First-principles data

Cu2SiSe3 (space group Cmc21), (100) surface, 17.2 Å film
functional: HSE06
electron affinity (EA): 3.46 eV

SnGe₂SiO₈ (space group #10)
functional: rigid-ion Morse (force field)
Debye temperature from elastic constants: 736.5 K

Ba₂OFAt (space group #12), neutral Ba vacancy (3-fold site), 30-atom simulation cell
functional: DD-r2SCANH
computed maximum gap around the Fermi energy: 2.936 eV
computed HOMO-LUMO gap: 2.110 eV
M_tot per cell: 2 μB
largest local magnetic moment (spin contribution): 0.857 μB

Ca2Rh3Zn (space group R-3m), Ga substituting for Zn, 1 in 4
functional: r2SCAN+SOC
energy of substitution: -0.79 eV

MnFe₂Ni₂ (0001) (space group #166), 4.0 Å thick
functional: BEEF-vdW
total magnetic moment per atom: 2.32 Bohr magnetons per atom

CaLa2Cu3 (space group P4/mmm), Ce substituting for La, 1 in 8
functional: PBEsol
density of states N(E) averaged over approximately EF ± 0.4 eV: 1.143 states/eV per atom

PtCu₃ (space group #221), Ag-on-Pt substitution, 1 in every 8 substituted
functional: HSE06
density of states N(E) averaged over approximately EF ± 0.4 eV: 0.228 states/eV per atom

Ta₃B₄ (space group #71), P-on-B substitution (9-fold site), 1 in every 20 substituted
functional: r²SCAN
density of states N(E) averaged over approximately EF ± 0.4 eV: 0.282 states/eV per atom

RuCo₃Si₈ (space group #69), neutral antisite Ru on the Si sublattice, 24-atom simulation cell
functional: BEEF-vdW
density of states N(E) averaged over approximately EF ± 0.4 eV: 0.429 states/eV per atom

In2TeS, sheet
functional: PBEsol
remark: doubtful
electron affinity (EA): 4.78 eV

Rh7Sn (space group Fm-3m), Si substituting for Sn, 1 in 4
functional: r²SCAN
unit-cell parameter a: 7.678 Å
average distance from the dopant site to its 12 nearest neighbors: 2.647 Å
per-atom volume change ΔV/V0: -1.535 %

CoPS (space group P21/c), (010) surface, 5.3 Å film
functional: r²SCAN
avg. NN distance rNN: 2.143 Å
slab thickness between the outermost nuclei: 4.085 Å
shortest interatomic distance d_min: 2.134 Å